First-principles data

At the DD-RSH-CAM level, Cr_i in C1 N4 Si2 (Aea2) shows a closest chromium–nitrogen distance, charge state +3 of 2.02 Å, a closest chromium–nitrogen distance, charge state +2 of 2.13 Å, a closest chromium–nitrogen distance, charge state +1 of 2.30 Å, a closest chromium–carbon distance, charge state 0 of 2.00 Å, a closest chromium–carbon distance, charge state -2 of 2.02 Å and a closest chromium–carbon distance, charge state -4 of 1.99 Å.